DFT results

- HfGe2 (C2/c), Si substituting for Ge (8-fold site), 1 in 20: GGA-PBEsol substitution energy -0.09 eV
- Ti4Fe3Ni (No. 47), tantalum substitutional on titanium (next to 8 Fe), sublattice concentration 1/16: MACE-MPA-0 (machine-learned potential) substitution energy 0.45 eV
- Ni5B3 (No. 69), platinum substitutional on nickel (4-fold site), sublattice concentration 1/20: GGA-PBEsol substitution energy 1.29 eV
- Ag3CuIn4Te8 (No. 81), bismuth substitutional on tellurium (next to 1 Ag, 1 Cu and 2 In), sublattice concentration 1/16: r2SCAN+rVV10 substitution energy 1.35 eV
- YPd6Cu6 (No. 12), cadmium substitutional on palladium (site 3 of 3), sublattice concentration 1/12: r2SCAN+SOC (remark: doubtful: it includes the strain energy of another functional's geometry) substitution energy 0.11 eV
- SrCuO2 (Cmcm), Rb substituting for Sr, 1 in 8: optB88-vdW (remark: doubtful: it includes the strain energy of another functional's geometry) substitution energy 3.27 eV
- Ti3InAl2 (No. 123), niobium substitutional on titanium (next to 8 Al and 4 Ti), sublattice concentration 1/12: r2SCAN+SOC substitution energy 0.09 eV
- La2MnIr4As3 (C222), Sb substituting for As (4-fold site), 1 in 9: MS1 (remark: not the ground state; doubtful: it includes the strain energy of another functional's geometry) substitution energy 0.32 eV